First-principles data

TlCl2Br (Cm) / rVV10 / V/N 30 A^3/atom
TaWIr10 (C2/m) / r²SCAN / V/N 15 A^3/atom
BeCdGeTe4 (I-4) / mBEEF / V/N 31 A^3/atom
lithium aluminum disulfide (I-42d) / DFT-LDA / V/N 19 A^3/atom
BaRhSbO6 (P312) / GGA-PBEsol / V/N 15 A^3/atom
SrSn2S3 (C2/m) / DFT-LDA / V/N 25 A^3/atom
Sc4PbGe3 (Cm) / DFT-LDA / V/N 19 A^3/atom
BaSrMnWO6 (F-43m) / HSE12s / V/N 13 A^3/atom
Hf5Mg (P4/mmm) / MACE-MPA-0 (machine-learned potential) / V/N 22 A^3/atom
KLaTi2O6 (P4/mmm) / SevenNet-0 (machine-learned potential) / V/N 12 A^3/atom
Y2IrSi (Amm2), -1% [001] uniaxial strain / GGA-PBEsol / V/N 21 A^3/atom
Ir3Au (Cmmm) / CHGNet 0.3.0 (machine-learned potential) / V/N 15 A^3/atom